DFT results

SrMg2N2 (space group P4mm) (-1% uniaxial strain along [100]) was studied in DFT (PBEsol), where its orientationally averaged effective hole mass (harmonic average) equals 1.149 m_e, its strain energy Es equals 0.915 meV/atom and its uniaxial stress (+ tensile, − compressive) equals -1.742 GPa.
Within DFT (PBE), Mg2CdZn2O5 (space group R3m, #160) is found to have an orientationally averaged effective hole mass (harmonic average) of 0.947 m_e.
Within DFT (PBEsol), Ge2NPO (space group Cc, #9) (+2.4% (001) biaxial strain) (remark: doubtful) is found to have an orientationally averaged effective hole mass (harmonic average) of 1.817 m_e.
Within DFT (PBE), LuScTa2O8 (space group P2, #3) (-2.25% (001) biaxial strain) (remark: doubtful) is found to have an orientationally averaged effective hole mass (harmonic average) of 2.589 m_e.